| formula | case | theory | remark | result |
|---|---|---|---|---|
| surface-bound C2H6 on aluminum-terminated Al3Ta(110) | - | rev-vdW-DF2 | this method missed its lab check | E_ads (negative if bound) -0.21 eV; formation energy w.r.t. CH4(g) + H2(g) 0.50 eV |
| InGaZnO4 in the amorphous state | O atom (bonded to 2 In and 1 Ga; 1.52 Å from the defect) at interstitial H (charge +1; as a hydroxyl; nearest metals Ga at 2.5 Å, In at 2.6 Å, In at 2.7 Å, In at 2.9 Å and Ga at 2.9 Å) | HSE06 on r²SCAN geometries | such values missed their lab check; a learned potential made the glass; includes a lasting rearrangement of the glass | ¹⁷O quadrupolar coupling constant C_Q -2.78 MHz |